{"compound": "trigonal CaBeSbH", "space_group": "#156", "method": "PBEsol", "enthalpy of formation [eV per atom]": -0.59}
{"compound": "MgIn2Se4", "space_group": "Fd-3m", "method": "MACE-MPA-0+D3(BJ) (machine-learned potential)", "enthalpy of formation [eV per atom]": -0.74}